1. bare monoclinic-phase HfO2 (001) substrate, surface Hf atom (bonded to 6 O and H; 1.2 Å below the adsorbate-free surface's top heavy atom) beside intact adsorbed trisilylamine, adsorbed at a surface density of 0.95 × 10¹⁴ per cm²: HSE06 ΔSCF on r2SCAN+rVV10 geometries (remark: its lab check passed, but had no case like this; the surface is metastable, as it has a lower form; at best metastable, as a reacted form is lower; a bond of the surface opens; less sure for a transition metal in a compound) Hf 4f7/2 CLS relative to the substrate component 0.06 eV